Calculated properties

At the rev-vdW-DF2 level, diffusion of subsurface B toward the Si-terminated NiSi2(111) surface (boron at 2.0 atoms per nm², moving from its lowest energy minimum at depths of 2.58 to 5.16 Å to its lowest at depths up to 2.58 Å) (remark: not checked against measurements; the saddle leads to a state with a displaced host atom; not the effective barrier, as the route passes a lower minimum that would trap the atom) shows a saddle-point energy relative to the initial site, ZPE not included of 0.19 eV.
According to rev-vdW-DF2, inward migration of oxygen at the Co/Si-terminated (110) surface of CoSi2 (1.2 O nm⁻², initial state: lowest-energy site ≤ 2.15 Å deep, final state: lowest-energy site 2.15–4.3 Å deep) (remark: not checked against measurements; not the effective barrier, as the route passes a lower minimum that would trap the atom) has a saddle-point energy relative to the initial site, ZPE not included of 0.60 eV.
According to BEEF-vdW on rescaled rev-vdW-DF2 geometries, diffusion of subsurface O toward the Si-terminated NbSi2(10-12) surface (adsorbate density 9.8 O nm⁻² (10/cell), subsurface-to-surface path of the weakest-bound atom between its lowest-energy sites, initial depth up to 2.15 Å, remaining adsorbates on the surface) (remark: not checked against measurements; the layer reconstructs the surface, and other reconstructions may be lower; metastable, as a structure with another adatom moved lies lower; the saddle leads to a state with another adatom moved; not the effective barrier, as the route passes a lower minimum that would trap the atom) has a saddle-point energy relative to the initial site, ZPE not included of 1.89 eV.